[r²SCAN+rVV10, against HSE06's band edges] Rb2HfI6 (space group Fm-3m), interstitial H: donor level below the CBM = 1.35 eV, EA − EV = 1.61 eV, depth ΔE of the deepest defect level from the closer of Ec and Ev = 1.35 eV
[vdW-DF-cx] La2GeI2 (space group P-3m1): magnetic moment = 0.00 μ_B/atom
[r²SCAN+rVV10] ThNTe(001) surface (space group I4/mmm): work function Φ = 6.40 eV
[r²SCAN+rVV10] Tl2Zn3Se4 (space group P-4m2): cell volume per atom = 24.8 Å³/atom
[r²SCAN+rVV10] Tl11Sm11In2Se24 (space group P-3m1) (remark: 4f moments left out): magnetic moment = 0.00 μ_B/atom
[r2SCAN meta-GGA] Ag7Sb (space group Pmmn): magnetic moment = 0.00 μ_B/atom
[r2SCAN meta-GGA] Cu2Zn2S3 (space group P-6m2): cell volume per atom = 19.4 Å³/atom
[r²SCAN+rVV10] Sr2InN (space group Cmcm): cell volume per atom = 25.6 Å³/atom
[r²SCAN+rVV10] beta-MoB2 (space group R-3m), (01-15) surface: surface energy σ = 3.25 J/m^2
[r2SCAN meta-GGA] maslovite (BiPtTe): density ρ = 11.62 g/cm³, formation energy ΔEcp relative to the most competing phases = -7 meV atom⁻¹, cohesive energy = 3.78 eV per atom, electronic DOS g(EF) = 0.47 per eV per atom; vs measured: BiPtTe (maslovite, Pa-3): density 11.81 g/cm³
[r²SCAN ΔSCF with a full core hole] dimerized surface (H-Si(NH)-O-Si-Cl): N 1s CLS = -1.16 eV, Si 2p XPS shift of the left-hand atom = 1.31 eV
[optB86b-vdW] Ac2BiI2 (space group R-3m): magnetic moment = 0.00 μ_B/atom
[r²SCAN+rVV10] potassium hexafluoroaurate (KAuF6) (space group R-3m): density ρ = 5.02 g/cm³, formation energy ΔEcp relative to the most competing phases = 10 meV atom⁻¹, cohesive energy = 2.97 eV per atom
[rev-vdW-DF2] B2SeS (space group P2/m): density ρ = 3.68 g/cm³, formation energy ΔEcp relative to the most competing phases = 19 meV atom⁻¹
[r²SCAN+rVV10] PbCuI3 (space group R3m): calculated band gap Eg = 1.34 eV
[DFT (PBE)] LaBe2Si2 (space group I4/mmm): formation energy from the elements = -0.36 eV per atom